Within r2SCAN, KYPt4 (P-3m1) is found to have a theoretical density of 13.03 g/cm³, an energy relative to the most stable decomposition products of 84 meV per atom, a cohesive energy of 5.31 eV per atom and an electronic DOS g(E<sub>F</sub>) of 0.58 per eV per atom.